{"formula": "Si0.5Ge0.5(100)-(2×1), with one H on each dimer atom", "case": "etch step H2O2(g) → H2O (near the surface, with no covalent bond to it) + O (on a further Si and a further Si), with the surface's Si-Si parted (the first reaction of H2O2 near the Si-Ge back bond of (*Ge)2(*GeH)SiH), near the site: one Ge that starts bonded to Si at 2.39, Si at 2.40, Si at 2.44 and Ge at 2.45 Å, 1.22 nm² cell", "xc": "r2SCAN+rVV10", "remark": "its k-points omit Γ, so the gap may be too wide; one random arrangement of the alloy", "highest occupied level of the slab (before the step, relative to vacuum) [eV]": -5.06, "lowest unoccupied level of the slab (before the step, relative to vacuum) [eV]": -3.38}
{"formula": "bare Ta(110)", "case": "Cl atom (in Cl2Ti; bonded to Ti, and to 2 Ta of the surface; one of 2 alike) of the adsorbed product of the step TiCl3* → TiCl2* + Cl* (earlier: TiCl4 dissociates at its bond to Cl), coverage 0.81 per nm²", "xc": "r2SCAN ΔSCF on r2SCAN+rVV10 geometries", "remark": "its lab check passed, but had no case like this; may be in another magnetic state; the product may have lower forms", "core-level Cl 2p3/2 binding energy (from the Fermi level, calibrated to one measured line) [eV]": 199.69}
{"formula": "wurtzite GaN", "sg": "P63mc", "case": "Pt on Ga's site, charge +1, spin 1, about Cs symmetry, nucleus: Pt with 4 N at 1.99 to 2.11 Å, part of the defect and with the most spin", "xc": "HSE06", "remark": "transition-metal guests' couplings missed their lab check; the ground state is unsure; the orbital term is left out, and may be large", "axial ¹⁹⁵Pt hyperfine coupling b (A∥ = a + 2b) [MHz]": -174}
{"formula": "gaseous Rh(C5Me5)(cod)", "case": "name: (1,5-cyclooctadiene)(pentamethylcyclopentadienyl)rhodium", "xc": "G0W0@ωB97X-D3(BJ)//ωB97X-D3(BJ)", "remark": "not checked against measurements", "binding energy of occupied level 7 (counted from the highest, with levels of like energy grouped) [eV]": 9.3, "binding energy of occupied level 8 (counted from the highest, with levels of like energy grouped) [eV]": 9.6, "binding energy of occupied level 9 (counted from the highest, with levels of like energy grouped) [eV]": 10.9, "binding energy of occupied level 10 (counted from the highest, with levels of like energy grouped) [eV]": 11.6, "binding energy of occupied level 11 (counted from the highest, with levels of like energy grouped) [eV]": 11.9, "binding energy of occupied level 12 (counted from the highest, with levels of like energy grouped) [eV]": 12.3}